Computed values

Calculations on substitutional Ru at a lattice site 2.2 Å below the stepped Rh(211) surface with rev-vdW-DF2 (remark: this method missed its lab check on pure metals) yield a Ru_Rh defect formation energy with chemical potentials from solid Ru and solid Rh of 0.00 eV and a solute segregation energy (zero at the corresponding site 4.5 Å deep, negative where this site is more stable) of -0.04 eV.

With rev-vdW-DF2, we obtain for the Cu(110) slab with a single N-for-Cu substitution at 1.2 Å depth (optimized geometry has N off its nominal site) (remark: this method missed its lab check on pure metals; metastable, as a structure with a displaced host atom lies lower) a substitution energy of N for Cu (N referenced to gas-phase NH3 minus 3/2 H2, Cu to solid Cu) of 2.28 eV and a solute segregation energy (zero at the corresponding site 3.7 Å deep, negative where this site is more stable) of -1.21 eV.

With r2SCAN+rVV10 on rescaled rev-vdW-DF2 geometries, we obtain for Ag in place of one Pd atom 1.9 Å below the Pd(100) surface (remark: the same calculation in rev-vdW-DF2 missed its lab check on pure metals) an Ag_Pd defect formation energy with chemical potentials from solid Ag and solid Pd of -0.09 eV and a solute segregation energy (zero at the corresponding site 3.9 Å deep, negative where this site is more stable) of -0.04 eV.

With r2SCAN+rVV10 on rescaled rev-vdW-DF2 geometries, we obtain for Al in place of one Co atom 3.8 Å below the Si-terminated CoSi2(111) surface (remark: the same calculation in rev-vdW-DF2 missed its lab check on pure metals; the thin clean slab is slightly more stable with its upper planes slid) an energy to replace one cobalt atom with aluminum, using solid aluminum and ferromagnetic solid cobalt as reservoirs of 2.34 eV.

Calculations on Ge_Al in NiAl(110) (Al/Ni-terminated, site depth 2.1 Å) with rev-vdW-DF2 (remark: this method missed its lab check on pure metals) yield a Ge_Al defect formation energy with chemical potentials from solid Ge and solid Al of 0.93 eV and a solute segregation energy (zero at the corresponding site 4.2 Å deep, negative where this site is more stable) of -0.15 eV.

Calculations on As in place of one Si atom 2.5 Å below the Ni/Si-terminated NiSi(111) surface (axes b < a < c) with r2SCAN+rVV10 on rescaled rev-vdW-DF2 geometries (remark: the same calculation in rev-vdW-DF2 missed its lab check on pure metals) yield a substitution energy of As for Si (As referenced to gas-phase AsH3 minus 3/2 H2, Si to solid Si) of 0.04 eV and a solute segregation energy (zero at the corresponding site 4.9 Å deep, negative where this site is more stable) of 0.00 eV.

Calculations on Cu in place of one Ta atom 0.8 Å below the Si-terminated TaSi2(10-12) surface with r2SCAN+rVV10 on rescaled rev-vdW-DF2 geometries (remark: the same calculation in rev-vdW-DF2 missed its lab check on pure metals) yield a Cu_Ta defect formation energy with chemical potentials from solid Cu and solid Ta of 1.79 eV and a solute segregation energy (zero at the corresponding site 4.2 Å deep, negative where this site is more stable) of -1.87 eV.

Calculations on one iodine atom incorporated on the molybdenum sublattice of tetragonal MoSi2 at 5.0 Å below the silicon-terminated (112) face with RPBE on rescaled rev-vdW-DF2 geometries (remark: the same calculation in rev-vdW-DF2 missed its lab check on pure metals; metastable, as a structure with a displaced host atom lies lower) yield an I_Mo defect formation energy with chemical potentials fixed by gas-phase HI minus ½ H2 for I and the elemental solid for Mo of 8.10 eV.

With rev-vdW-DF2, we obtain for Cl substituting for one Al atom in the outermost atomic layer of Al-terminated Al3Ti(110) (optimized geometry has Cl off its nominal site) (remark: this method missed its lab check on pure metals) a Cl_Al defect formation energy with chemical potentials fixed by gas-phase HCl minus ½ H2 for Cl and the elemental solid for Al of -0.52 eV and a solute segregation energy (zero at the corresponding site 5.4 Å deep, negative where this site is more stable) of -2.56 eV.

Calculations on the Ru(0001) slab with a single Zr-for-Ru substitution at 2.1 Å depth with rev-vdW-DF2 (remark: this method missed its lab check on pure metals) yield a Zr_Ru defect formation energy with chemical potentials from solid Zr and solid Ru of -0.69 eV and a solute segregation energy (zero at the corresponding site 4.2 Å deep, negative where this site is more stable) of -0.45 eV.

With r2SCAN+rVV10 on rescaled rev-vdW-DF2 geometries, we obtain for the Ta(110) slab with a single Ni-for-Ta substitution at 4.6 Å depth (remark: the same calculation in rev-vdW-DF2 missed its lab check on pure metals) an E_sub (Ni replacing Ta, vs. solid Ta and FM solid Ni) of 0.11 eV.

Calculations on tin substituting for a single nickel atom 0.7 Å beneath the nickel-terminated (100) surface of delta-Ni2Si (lattice parameters b < a < c, Sn moves off the lattice site on relaxation) with RPBE on rescaled rev-vdW-DF2 geometries (remark: the same calculation in rev-vdW-DF2 missed its lab check on pure metals; the clean slab may be magnetic) yield a substitution energy (Sn taken from solid α-Sn, Ni returned to ferromagnetic solid Ni) of 0.05 eV.

Calculations on Al substituting for one Nb atom at a depth of 3.3 Å in Si-terminated NbSi2(10-12) with RPBE on rescaled rev-vdW-DF2 geometries (remark: the same calculation in rev-vdW-DF2 missed its lab check on pure metals) yield an Al_Nb defect formation energy with chemical potentials from solid Al and solid Nb of 2.60 eV and a solute segregation energy (zero at the corresponding site 4.1 Å deep, negative where this site is more stable) of -0.41 eV.

Calculations on one arsenic atom incorporated on the iridium sublattice of IrAl at 4.4 Å below the Al/Ir-terminated (110) face with rev-vdW-DF2 (remark: this method missed its lab check on pure metals) yield a substitution energy of As for Ir (As referenced to gas-phase AsH3 minus 3/2 H2, Ir to solid Ir) of 2.68 eV.

With RPBE on rescaled rev-vdW-DF2 geometries, we obtain for Si substituting for one Ta atom at a depth of 1.3 Å in Al-terminated Al3Ta(110) (optimized geometry has Si off its nominal site) (remark: the same calculation in rev-vdW-DF2 missed its lab check on pure metals) a Si_Ta defect formation energy with chemical potentials from solid Si and solid Ta of 2.08 eV and a solute segregation energy (zero at the corresponding site 4.0 Å deep, negative where this site is more stable) of -0.17 eV.

Calculations on Ga substituting for one Si atom in the outermost atomic layer of Si-terminated IrSi(011) (lattice parameters b < a < c) with RPBE on rescaled rev-vdW-DF2 geometries (remark: the same calculation in rev-vdW-DF2 missed its lab check on pure metals) yield a substitution energy of Ga for Si (Ga referenced to gas-phase GaH3 minus 3/2 H2, Si to solid Si) of -0.86 eV and a solute segregation energy (zero at the corresponding site 4.5 Å deep, negative where this site is more stable) of -0.65 eV.